{"compound": "Cu self-adatom at a close-packed step on Cu(100), Co impurities filling alternate edge positions", "method": "transition-state theory on PBEsol", "remark": "the same calculation in r2SCAN+rVV10 missed its lab check on barriers; the added element's arrangement is assumed; the prefactor is assumed, and may be tenfold off", "step-edge exchange rate per path for adatom descent at 25 °C [s⁻¹]": 370, "step-edge exchange rate per path for adatom descent at 100 °C [s⁻¹]": 38000, "step-edge exchange rate per path for adatom descent at 250 °C [s⁻¹]": 7.5e+06, "step-edge exchange rate per path for adatom descent at 400 °C [s⁻¹]": 1.4e+08}
{"compound": "Rh/Rh(111), single adatom at a B-type step with alternating Rh and Cu edge atoms", "method": "transition-state theory on r2SCAN+rVV10 with PBEsol's prefactor", "remark": "this method missed its lab check on barriers; the adatom is metastable, as it's lower once it enters or rearranges the surface; the slab's magnetism may be an artefact; the added element's arrangement is assumed; the prefactor is assumed, and may be tenfold off", "step-edge exchange rate per path for adatom descent at 25 °C [s⁻¹]": 9.5e+10}